First-principles data

formula, system, method, remark, result
a-In–Ga–Zn–O with cation ratio In:Ga:Zn = 2:1:3, "O atom (bonded to 1 In, 1 Ga and 2 Zn at 1.84 to 2.15 Å), defect-free quenched configuration #7", r²SCAN, such values missed their lab check; a learned potential made the glass, ¹⁷O NMR quadrupolar coupling parameter C_Q -2.35 MHz; quadrupolar asymmetry 0.88
ZnO, "Li interstitial adjacent to Ag replacing Zn (Li_i–Ag_Zn), charge +1, Cs symmetry, local vibrational mode: the 4th highest of 5, mostly of atoms other than the defect's Li, in a phonon gap", r²SCAN, -, kinetic energy distribution (KED) fraction for the more strongly contributing of 2 O atoms located 1.84 Å from the defect Li 0.31; fraction of the mode's kinetic energy on an O atom 1.84 Å from the defect's Li (smaller fraction of 2 such atoms) 0.30; KE(defect Li)/KE(mode) 0.09; higher of the kinetic energy distribution (KED) fractions for the 2 zinc atoms 2.46 Å from the defect's lithium 0.03; mode KE fraction on one Zn (2.44 Å from defect Li) 0.03; fraction of the mode's kinetic energy on a Zn atom 2.46 Å from the defect's Li atom (smaller fraction of 2 such atoms) 0.03
AlN, "Os replacing Al (Os_Al), charge -1, spin 1, about C3v symmetry, nucleus: Os with 4 N at 2.11 to 2.17 Å, part of the defect and with the most spin", r2SCAN on HSE06 geometries, -, integrated spin magnetization in the atom's Voronoi volume 1.299 electrons
"aqueous conversion of [Bi(C2H7NO)(OH)(H2O)3]²⁺ (pentagonal pyramidal, singlet, ligand bound by 1 alcohol OH and 1 amine N, protonated at coordinated alcohol O) to [Bi(C2H6NO)(H2O)4]²⁺ (pentagonal pyramidal, singlet, ligand bound by 1 alcohol O and 1 amine N)", "balanced by liquid water; ligand, in any protonation state: ethanolamine", LC-ωPBE-D3(BJ)/SMD//B3LYP-D4 with no outer waters, not checked against measurements, Gibbs energy change under standard-state conditions at 25 °C 2.4 kJ/mol